Calculated properties

Within PBE+D3(BJ), Re1 Te4 W1 (Pm) is found to have an energy of formation of -0.04 eV/atom.
Pt5Se4 (P21/c) was studied in optB88-vdW (remark: doubtful: it includes the strain energy of another functional's geometry), where its energy of formation equals -0.25 eV/atom. Measurements on it find a formation enthalpy of -242.7 kJ/mol, or -0.2795 eV/atom (monoclinic, 298 K).